Compound	Symmetry	Case	experiment	Method	Calculated electronic band gap [eV]
SnO2	P63/mmc	-	SnO2 (P42/mnm): band gap 3.6 eV (bulk)	HSE	3.53
MoWS3Se	#156	+1% biaxial strain in the (0001) plane	-	HSE06@PBE	1.19
K2Ge2Cl3Br3	#115	-	-	HSE06@PBE	0.79
Sc3BSn	Pm-3m	on the lattice of Sc3BPb	-	MS2	0.00